{"compound": "LaTaO4", "space_group": "P-4m2", "system": "on the lattice of YTaO4", "method": "HSE06@PBE", "calculated direct gap Eg,dir [eV]": 3.795}
{"compound": "Mn2FeCo", "space_group": "Immm, orthorhombic", "system": "under biaxial strain of +2.4% in the (001) plane, other dimensions fixed", "method": "PBEsol", "spin polarization near EF [%]": 40.55, "average in-plane stress (σxx + σyy)/2 (tensile > 0) [GPa]": 11.23}